When manganese(II) oxide (MnO) [P-6m2] is calculated with r2SCAN+U, the ρ_calc is 5.35 g/cc and the formation energy ΔEcp relative to the most competing phases is 82 meV per atom. In the lab, MnO (manganosite, Fm-3m) shows a density of 5.4 g/cm³.
We ran r2SCAN on RhO2H [Pnnm] and found that its ρ_calc is 6.91 g/cc and its crystal binding energy relative to isolated atoms is 4.38 eV per atom.
We ran r2SCAN+D3 on ZrNI [P4/nmm] and found that its ρ_calc is 5.83 g/cc and its formation energy ΔEcp relative to the most competing phases is 67 meV per atom. In the lab, ZrNI (FeOCl type, Pmmn) shows a density of 5.31 g/cm³ (X-ray density, X-ray powder diffraction).
We ran r2SCAN on NaCl-type iron mononitride and found that its ρ_calc is 6.16 g/cc, its crystal binding energy relative to isolated atoms is 4.65 eV per atom and its N(EF) is 0.11 per eV per atom.
When sodium hexafluoroferrate (Na3FeF6) [Fm-3m] is calculated with r2SCAN+U, the ρ_calc is 2.96 g/cc and the formation energy ΔEcp relative to the most competing phases is 98 meV per atom.
We ran PBEsol on lutetium tantalate (LuTaO4) [P21] and found that its ρ_calc is 10.49 g/cc. In the lab, LuTaO4 (phase not stated) shows a density of 9.75 g/cm³.
We ran r2SCAN on H3NiYb [Pm-3m] and found that its ρ_calc is 9.20 g/cc, its formation energy ΔEcp relative to the most competing phases is 13 meV per atom, its crystal binding energy relative to isolated atoms is 3.28 eV per atom and its N(EF) is 0.43 per eV per atom.
We ran r2SCAN+rVV10 on LuPSeZn [P63mc] and found that its ρ_calc is 6.75 g/cc, its formation energy ΔEcp relative to the most competing phases is 41 meV per atom and its crystal binding energy relative to isolated atoms is 4.41 eV per atom.
When Mg2WMoO8 [C2] (no spin) is calculated with r2SCAN, the ρ_calc is 5.21 g/cc and the crystal binding energy relative to isolated atoms is 5.83 eV per atom.
When Pt3Ru3U2 [Pmmm] is calculated with r2SCAN, the ρ_calc is 17.17 g/cc, the crystal binding energy relative to isolated atoms is 6.47 eV per atom and the N(EF) is 1.257 per eV per atom.
When GeTe3Tl [R-3] is calculated with r2SCAN+rVV10, the ρ_calc is 6.78 g/cc, the formation energy ΔEcp relative to the most competing phases is 81 meV per atom and the crystal binding energy relative to isolated atoms is 2.86 eV per atom.
When CuF2La2O3 [Cccm] is calculated with r2SCAN, the ρ_calc is 6.72 g/cc and the crystal binding energy relative to isolated atoms is 5.97 eV per atom.